r2SCAN+rVV10 predicts that the Mn<sub>4</sub>WNb<sub>5</sub>(110) surface (space group P4/mmm) (d<sub>slab</sub> = 6.5 Å) has a work function φ of 4.56 eV.
HISS gives the AlAg<sub>8</sub>(001) surface (space group I4/mmm) (d<sub>slab</sub> = 4.1 Å) (remark: doubtful) a work function φ of 4.24 eV.
r²SCAN predicts that the Al<sub>4</sub>Ir<sub>2</sub>Mn(0001) surface (space group R-3m) (d<sub>slab</sub> = 13.4 Å) has a work function φ of 4.14 eV.
PBEsol gives the (11-20) surface of NbCoGe (space group P63mc) (8.0 Å film) a work function φ of 4.60 eV.
rev-vdW-DF2 predicts that a sheet of TiHf<sub>2</sub>Se<sub>4</sub>Te<sub>2</sub> (space group C2/m) (2-layer slab) (remark: doubtful) has a work function φ of 5.15 eV.
PBEsol predicts that the (110) surface of CoNiGe (space group Pmc21) (10.0 Å film) has a work function φ of 4.77 eV.
HSE06 gives the Al<sub>2</sub>ZnAu<sub>2</sub>La(11-20) surface (space group P-3m1) (d<sub>slab</sub> = 4.4 Å) a work function φ of 4.15 eV.
PBEsol predicts that the RuNbTa<sub>2</sub>(110) surface (space group Fm-3m) (d<sub>slab</sub> = 11.3 Å) has a work function φ of 4.52 eV.
HISS predicts that As substituting for S in a sheet of TaS2 (1 in 24) (remark: doubtful: the cells may differ in a second way, such as a distortion that only some of them made, so their differences needn't come from the stated change) has a work function φ of 5.66 eV.
vdW-DF-cx predicts that the FeB-type titanium monosilicide(110) surface (space group Pnma) (d<sub>slab</sub> = 7.9 Å) has a work function φ of 3.92 eV.
rMS-RPBEl predicts that the AuV<sub>2</sub>S<sub>4</sub>(110) surface (space group Imm2) (d<sub>slab</sub> = 9.2 Å) has a work function φ of 4.59 eV.
r²SCAN gives the In<sub>5</sub>Ni<sub>2</sub>Zr(100) surface (space group I4/mmm) (d<sub>slab</sub> = 4.3 Å) a work function φ of 4.14 eV.
r2SCAN+D3(BJ) gives the RhNb(101) surface (space group P4/mmm) (d<sub>slab</sub> = 4.6 Å) (remark: doubtful: the cells may differ in a second way, such as a distortion that only some of them made, so their differences needn't come from the stated change) a work function φ of 4.59 eV.
HSEsol predicts that the Sn<sub>4</sub>Pt<sub>2</sub>Ir(11-20) surface (space group R-3m) (d<sub>slab</sub> = 10.6 Å) has a work function φ of 4.75 eV.
MS0 gives the (101) surface of WNi3Zn2 (space group P4/mmm) (5.1 Å film) a work function φ of 4.34 eV.
r²SCAN gives a (100) film of Pt2Al (about 11 Å thick, with Pd for the outermost Pt) a work function φ of 4.38 eV.
PBEsol predicts that a (010) film of NiIrCr (thickness: approx. 8 Å, indexing: ordered cell, substitution: V for outermost Cr) has a work function φ of 5.17 eV.
r2SCAN+SOC gives the Rh<sub>2</sub>HfLa(110) surface (space group P4/mmm) (d<sub>slab</sub> = 9.2 Å) a work function φ of 3.16 eV.
r²SCAN predicts that the CuIrO<sub>4</sub>(110) surface (space group I4<sub>1</sub>md) (d<sub>slab</sub> = 6.6 Å) has a work function φ of 6.82 eV.
optB88-vdW gives the Al<sub>4</sub>MgSr(10-10) surface (space group P6/mmm) (d<sub>slab</sub> = 12.0 Å) a work function φ of 4.35 eV.
HSE06 gives a (010) film of Zn<sub>5</sub>Co<sub>2</sub>La (≈7-Å-thick layer, indices in the ordered crystal's lattice basis) (remark: doubtful) a work function φ of 3.91 eV.
r²SCAN gives the (11-20) surface of SrIrZn2 (space group R-3m) (10.7 Å film) a work function φ of 3.53 eV.
LDA predicts that the (10-10) surface of Sc3O (space group R-3c) (4.8 Å film) has a work function φ of 3.02 eV.
HSE06 predicts that the Zr<sub>6</sub>C<sub>5</sub>(110) surface (space group C2/m) (d<sub>slab</sub> = 14.2 Å) has a work function φ of 2.54 eV.
HSE06 gives the Ga<sub>2</sub>AgRhLa(100) surface (space group P4/nmm) (d<sub>slab</sub> = 4.3 Å) a work function φ of 3.73 eV.
GAM predicts that the SnZrHf(100) surface (space group Pnma) (d<sub>slab</sub> = 11.7 Å) has a work function φ of 3.54 eV.
PBEsol+SOC predicts that a (010) film of Ga<sub>2</sub>PtCa (roughly 10 Å in thickness, outermost Ca sites occupied by Ba) has a work function φ of 1.84 eV.
r2SCAN+SOC gives the NbScGe(001) surface (space group I4/mmm) (d<sub>slab</sub> = 7.4 Å) a work function φ of 2.91 eV.
r2SCAN+SOC predicts that the TcCs<sub>2</sub>Br<sub>6</sub>(110) surface (space group Fm-3m) (d<sub>slab</sub> = 14.8 Å) has a work function φ of 5.54 eV.
r²SCAN predicts that the Hf<sub>5</sub>YN<sub>6</sub>(010) surface (space group C2/m) (d<sub>slab</sub> = 4.8 Å) has a work function φ of 3.64 eV.
HSEsol predicts that the Mo<sub>6</sub>W<sub>3</sub>Nb(100) surface (space group P2<sub>1</sub>/m) (d<sub>slab</sub> = 14.9 Å) has a work function φ of 3.50 eV.
r2SCAN+D4+SOC gives the Al<sub>3</sub>CuAg<sub>4</sub>(110) surface (space group P2/m) (d<sub>slab</sub> = 12.3 Å) a work function φ of 4.55 eV.